DFT results

Q: What does r2SCAN+D3(BJ) give for hexagonal gallium(II) sulfide (+1.5% [11-20] uniaxial strain, lateral dimensions fixed)?
A: The m_h* (harmonic average over directions) is 0.486 mₑ, the strain energy per atom is 1.677 meV atom⁻¹ and the uniaxial stress σ (positive in tension) is 1.833 GPa.

Q: What does HSE06 hybrid DFT give for Ir2Sc4Mg (space group R-3m)?
A: The incompressibility is 107 GPa.

Task: estimate the r2SCAN meta-GGA result for AlNiAuMn (space group Pmmm) (remark: not the ground state; doubtful: it relaxed to a cell whose proportions differ from the given one's by over 8%).
Answer: electronic density of states near the Fermi level (within about 0.2 eV) 0.535 states/eV per atom, mean magnitude of the group velocity on the Fermi surface 5.082 10⁵ m/s, spin polarisation of the electronic states near the Fermi level -35.72 %, Hill shear modulus 45.68 GPa, Hill-averaged Young's modulus 123.8 GPa and largest local magnetic moment (spin contribution) 3.989 Bohr magnetons

Q: What does PET-OMat-S (machine-learned potential) give for SnIn2GeTe4 (space group P2/m)?
A: The formation energy from the elements is -0.2 eV/atom.